According to SG4, HgCdZnSe2Te (No. 8) (remark: doubtful: it includes the strain energy of another functional's geometry) has a formation energy referenced to the P3m1 phases of Cd2HgSe2Te and Zn2HgSe2Te of 0.056 meV per atom.